Computed values

At the HSE06+D3 level, SbSeI (Pnma) (remark: with a line 70% as strong at 218 cm⁻¹) shows a HSE06 Raman shift of the most intense line above 50 cm⁻¹ of 55.1 1/cm.
At the DFT-HSE06 level, rhombohedral BiFeO3 (remark: with a line 73% as strong at 76 cm⁻¹) shows a HSE06 Raman shift of the most intense line above 50 cm⁻¹ of 155 1/cm.